compound & symmetry & theory & remark & E$_f$ [eV/atom] & experimental value \\
\hline
Zn2SnSiP4 & I-4 & PBEsol+D3(BJ) & - & -0.21 & - \\
CrMn2Ru & Fm-3m & DFT (PBEsol) & doubtful & 0.12 & - \\
Pt$_2$Nb & Immm & HSE06 hybrid DFT & - & -0.86 & - \\
Cu$_3$TlS$_2$ & P$\bar{3}$m1 & revTPSS & doubtful: it includes the strain energy of another functional's geometry & -0.08 & Cu3TlS2 (C2/m): formation enthalpy -0.275 eV/atom (298 K, EMF) \\
Sn$_2$La$_2$Te & R$\bar{3}$m & HSE06 hybrid DFT & - & -1.09 & - \\
ordered Hf$_{0.75}$Zr$_{0.25}$Se$_2$ & P$\bar{3}$m1 & SOGGA & doubtful: it includes the strain energy of another functional's geometry & -1.30 & - \\
Al4AsSb3 & R3m & DFT (PBEsol) & - & -0.17 & - \\
Hf$_2$Pb$_3$O$_7$ & I4/mmm & DFT (PBEsol) & - & -2.26 & - \\
Ba2SrCu3O6 & C2/m & DFT-LDA & doubtful: it includes the strain energy of another functional's geometry & -1.97 & - \\
CuAt & F-43m & PBEsol+SOC & - & 0.22 & - \\
GaPdSrBa & R3m & DFT (PBEsol) & - & -0.52 & - \\
Pd$_2$YMg$_2$ & I4/mmm & r2SCAN+rVV10 & - & -0.61 & - \\
AlGa$_2$In$_2$P$_5$ & R3m & HSE06 hybrid DFT & doubtful: it includes the strain energy of another functional's geometry & -0.44 & - \\
GaInCs$_2$Se$_4$ & C2 & DFT-LDA & - & -0.93 & - \\
Ga$_3$Sr$_2$Ge & Pmm2 & HSE06 hybrid DFT & - & -0.57 & - \\
Mn$_2$WSi & Fm$\bar{3}$m & DFT-LDA & - & -0.37 & - \\
BaLa2Co & R3m & BEEF-vdW & - & -0.05 & - \\
HgLiRbTe & F$\bar{4}$3m & AM05 & - & -0.57 & - \\
Sc2CoAg & P4/mmm & HSE06 hybrid DFT & - & -0.43 & - \\
AlIn$_2$NSb$_2$ & P3m1 & r2SCAN meta-GGA & - & -0.03 & - \\
ordered GaP$_{0.8}$Sb$_{0.2}$ & Imm2 & SG4 & - & -0.28 & - \\
Pd$_3$Nb$_2$Ta & P4/mmm & vdW-DF-cx & doubtful: it includes the strain energy of another functional's geometry & -0.32 & - \\
VTa$_2$N$_3$ & P$\bar{6}$2c & r2SCAN meta-GGA & - & -1.27 & - \\
ScSn$_2$SbS$_5$ & R3m & vdW-DF-cx & doubtful: it includes the strain energy of another functional's geometry & -0.86 & - \\